First-principles data

## GaCa4P [#123]
r²SCAN results
ρλ along the worst axis: 127 ×10⁻¹⁶ Ω m²

## BaSc2Ge3O10 [P21/m]
r2SCAN shifted to the HSE06 gap results
n∞: 1.83
high-frequency relative permittivity: 3.34
refractive index at a wavelength of 589 nm: 1.85
birefringence Δn at long wavelengths: 0.049
birefringence value (Δn) at λ = 589 nm: 0.053
Abbe coefficient: 46

## Cd4CaO5 [#87]
r²SCAN results
in-plane electron effective mass m*ab: 0.21 m₀
effective electron mass in the c direction: 0.24 m₀

## NpK3Cl7 [#8]
r2SCAN+rVV10 results
energy above the convex hull: 34 meV per atom
crystal binding energy relative to isolated atoms: 3.80 eV/atom
calculated density: 2.91 g/cm3
formation enthalpy with spin-orbit coupling: -2.267 eV/atom

## BeTlF3 [#62]
r²SCAN results
m*h,a: 3.4 m₀
hole mass along the b-axis: 6.6 m₀
effective hole mass along the crystallographic c axis: 10 m₀

## CoBa2KO4 [#139]
r2SCAN+U results
magnetic moment: 0.00 Bohr magnetons per atom

## olivine-type YbNaGeO4
r2SCAN shifted to the HSE06 gap results
refractive index at 589 nm for light polarized along a: 1.67
refractive index n along [010] at λ = 589 nm: 1.65
real part of the refractive index for E ∥ c at 589 nm: 1.66

## Al11Ga [#191]
r²SCAN results
Drude plasma energy ħΩ_p: 9.87 eV
root-mean-square Fermi velocity: 13.1 ×10⁵ m/s
product of resistivity and mean free path: 6.88 ×10⁻¹⁶ Ω m²
ħω_p,min: 9.73 eV
maximum plasma energy ħω_p: 9.93 eV
ρ0λ along the best axis: 6.81 ×10⁻¹⁶ Ω m²